Simulation summary

PBEsol predicts that Mg2Cd3S2Se3 (space group Cm) has a bulk modulus K of 53 GPa.
PBEsol predicts that a neutral Ga-on-Mg antisite (Ga_Mg) in MgScIr4Ga2 (space group P4/mmm, No. 123) (32-atom supercell) has a DOS near EF (about ±0.4 eV) of 0.170 states/eV per atom.
PBEsol gives vanadium incorporated on the Mo sublattice in Ti2MoPd (space group P4/mmm, No. 123) (1 out of 8) a DOS near EF (about ±0.4 eV) of 0.784 states/eV per atom.
PBEsol gives a neutral vacant Al site (Va_Al) (site 1 of 2) in Hf4Ta2Al3C3 (space group C2/c, No. 15) (24-atom supercell) a DOS near EF (about ±0.4 eV) of 0.461 states/eV per atom.
HSE06 gives a (101) film of Ti2Pd (about 12 Å thick, with Hf for the outermost Ti) a DOS near EF (about ±0.2 eV) of 0.636 states/eV per atom.
LDA predicts that SrZrAs2O8 (space group C2/m, No. 12) has a cell volume per atom of 14.3 A^3/atom.
r²SCAN predicts that the (110) MgInSnBi surface (space group P4mm, No. 99) (7.3 Å thick) has a WF of 4.11 eV.
MVS predicts that a freestanding sheet of LiO2Cl (space group P42/ncm, No. 138) (layer count 3) has a hole effective mass (harmonic mean over directions) of 3.205 m_0.
LDA gives a freestanding sheet of LiCdI3 (space group C2/m, No. 12) (1-layer) a VBM depth below vacuum of 6.53 eV.
PET-OMat-S (machine-learned potential) predicts that a neutral vacant Mg site (Va_Mg) in MgTi2C (space group P63/mmc, No. 194) (32-atom supercell, referenced to the pure elements) has a formation energy E_f of 1.52 eV.
r²SCAN gives Be incorporated on the Al sublattice (Be_Al) in CuAl2O4 (space group I41/amd, No. 141) (1 out of 8) a DOS near EF (about ±0.4 eV) of 0.333 states/eV per atom, a spin polarization near the Fermi level of -93.37 %, a net spin magnetic moment per cell of 5 Bohr magnetons and a highest spin magnetic moment among all atomic sites of 0.774 Bohr magnetons.
optB86b-vdW gives the (110) RuSn4 surface (space group Ccce, No. 68) (11.0 Å thick) a WF of 4.40 eV.
PBEsol predicts that the (010) InGa3AlSb5 surface (space group Cm, No. 8) (6.6 Å thick) has a conduction band minimum below the vacuum level of 4.67 eV.
HSE06 predicts that the (110) Ni2MoGe3 surface (space group Pmc21, No. 26) (9.8 Å thick) (remark: doubtful: it includes the strain energy of another functional's geometry) has a surface energy σ of 1.97 J m-2.
PBEsol predicts that a neutral vacant Te site (Va_Te) in Y8CTe3S3 (space group R-3m, No. 166) (30-atom supercell) has a DOS near EF (about ±0.4 eV) of 0.486 states/eV per atom.
TM predicts that the (001) Cd2CuP2O8 surface (space group P-1, No. 2) (13.0 Å thick) (remark: doubtful: it includes the strain energy of another functional's geometry) has a surface energy σ of 0.49 J m-2.